DFT results

* C (Fd-3m), Zn on C's site: hybrid DFT (HSE06) d_min(Zn–C), q = -2 1.79 Å, displacement of Zn from the lattice site in charge state -2 0.00 Å
* 3C-carborundum (No. 216), Zn_Si: hybrid DFT (HSE06) d_min(Zn–C), q = -2 2.04 Å, displacement of Zn from the lattice site in charge state -2 0.00 Å